First-principles data

Compound & System & Method & Remark & Result \\
\hline
clean TiN(100) surface & bis(ethylcyclopentadienyl)ruthenium adsorbed on a full inhibitor layer of phenylphosphonic acid (bound by PhPO3H2 → PC6H6O3* + ½ H2; 4.5 per nm²), 1.78 nm² supercell, gas pressure 10 Pa & transition-state theory on rev-vdW-DF2//r2SCAN+rVV10 & not checked against measurements; its electronic state is in doubt; with estimated vibrations & log10 of the equilibrium site occupancy (fraction of sites) by the intact molecule at 250 °C, neglecting reactions -8.7 \\
bare ruthenium(0001) & reaction [C3H3N2]* + Ru(tmm)(CO)3 → [C3H3N2]Ru(tmm)(CO)2* + CO (Ru(tmm)(CO)3 = tricarbonyl(trimethylenemethane)ruthenium) at a full inhibitor layer of imidazole (bound by imidazole → C3H3N2* + ½ H2; 4.4 per nm²), 1.57 nm² supercell, gas pressure 10 Pa & transition-state theory on optB88-vdW//r2SCAN+rVV10 & not checked against measurements; a spectator ligand has slipped on or left its metal; an unconfirmed saddle; the separated products may be too high; the top may be a constrained point on the way into the layer; with estimated vibrations & log10 of the net rate per site in s⁻¹ at 150 °C, for this reaction in the absence of competing ones -9.0; log10 of the net rate per site in s⁻¹ at 250 °C, for this reaction in the absence of competing ones -7.5; log10 of the net rate per site in s⁻¹ at 350 °C, for this reaction in the absence of competing ones -6.5 \\
bare W(110) & reaction HfCpCl3 → C5H4Cl3Hf* + H* (by C-H scission; HfCpCl3 = trichloro(cyclopentadienyl)hafnium) at a full inhibitor layer of butanethiol (bound by BuSH → C4H9S* + ½ H2; 6.1 per nm²), 1.48 nm² cell, gas at 10 Pa & transition-state theory on rev-vdW-DF2//r2SCAN+rVV10 & not checked against measurements; from a constrained structure, not a true saddle; the final products' energy is unknown; the inhibitors move aside, over an unknown barrier; with estimated vibrations & log10 of the net rate per site in s⁻¹ at 150 °C, for this reaction in the absence of competing ones -62.8; log10 of the net rate per site in s⁻¹ at 250 °C, for this reaction in the absence of competing ones -51.2; log10 of the net rate per site in s⁻¹ at 350 °C, for this reaction in the absence of competing ones -43.2 \\
amorphous SiO₂ with 4.1 OH per 100 Å² of surface & reaction Si(OH)(OtBu)3 → C12H27O4Si* + H* (by O-H scission; Si(OH)(OtBu)3 = tris(tert-butoxy)(hydroxy)silane) at a full inhibitor layer of (dimethylamino)trimethylsilane (bound by SiMe3(NMe2) + H* → SiC3H9* + C2H7N; 2.8 per nm²), less one molecule per cell,, cell footprint 1.45 nm² & HSE06-D3(BJ)//r2SCAN+rVV10 & not checked against measurements; one patch of a glass that a learned potential made; the slab has a lower form & transition-state energy referenced to the reactants at infinite separation 0.83 eV; transition-state energy relative to the adsorbed state 1.84 eV; transition-state destabilization by the inhibitor (positive if raised), inhibited minus uninhibited surface at their respective best sites 1.16 eV; final-state energy with products adsorbed, relative to reactants at infinite separation -0.93 eV \\
bare copper(111) & reaction Ta(NMe2)5 → C10H29N5Ta* + H* (by C-H scission; Ta(NMe2)5 = pentakis(dimethylamido)tantalum) at a full inhibitor layer of aniline (bound by aniline → C6H6N* + ½ H2; 5.4 per nm²), less one molecule per cell,, 1.48 nm² supercell, gas pressure 10 Pa & transition-state theory on r2SCAN+rVV10 & not checked against measurements; from a constrained structure, not a true saddle; the final products' energy is unknown; with estimated vibrations & log10 of the net rate per site in s⁻¹ at 150 °C, for this reaction in the absence of competing ones -36.3; log10 of the net rate per site in s⁻¹ at 250 °C, for this reaction in the absence of competing ones -29.7; log10 of the net rate per site in s⁻¹ at 350 °C, for this reaction in the absence of competing ones -25.2 \\
amorphous HfO₂ with 6.7 OH per 100 Å² of surface & reaction MoCl5 → MoCl4* + Cl* at a full inhibitor layer of acetylacetone (enol) (bound by Hacac + OH* → C5H7O2* + H2O; 3.3 per nm²), cell footprint 1.19 nm² & r2SCAN+rVV10 & not checked against measurements; in the adsorbed product the ligand only bridges to the surface; one patch of a glass that a learned potential made & final-state energy with products adsorbed, relative to reactants at infinite separation 0.23 eV \\
amorphous Al2O3 with 7.2 OH per nm² & reaction O-H* + MoO2(acac)2 → O-MoO2(acac)* + Hacac (MoO2(acac)2 = bis(acetylacetonato)dioxomolybdenum) at a full inhibitor layer of acetic acid (bound by AcOH + OH* → C2H3O2* + H2O; 5.4 per nm²), less one molecule per cell,, 1.11 nm² cell & r2SCAN+rVV10 & not checked against measurements; one patch of a glass that a learned potential made; the inhibitors move aside, over an unknown barrier; the reference layer relaxed to a lower form; the slab has a lower form & transition-state energy referenced to the reactants at infinite separation 1.31 eV; transition-state energy relative to the adsorbed state 2.51 eV; final-state energy with products adsorbed, relative to reactants at infinite separation 1.11 eV; reaction energy from the separated reactants to the separated products -0.07 eV \\
bare molybdenum(110) & reaction MoF6 → MoF4* + F* + F* at a full inhibitor layer of butanal (bound by butanal → C4H7O* + ½ H2; 5.9 per nm²), less one molecule per cell,, 1.54 nm² supercell, gas pressure 10 Pa & transition-state theory on optB88-vdW//r2SCAN+rVV10 & not checked against measurements; from a constrained structure, not a true saddle; the adsorbed precursor is ionized, so this holds only at about one per cell; the inhibitors move aside, over an unknown barrier; the rate leaves out the wait in a deeper state, so may be far too fast; the top may be a constrained point on the way into the layer; with estimated vibrations & kB T² d ln k/dT for the reaction from the adsorbed state at 400 °C 0.70 eV; log10 of the surface reaction rate constant relative to the adsorbed state, k in s⁻¹, T = 400 °C 7.0 \\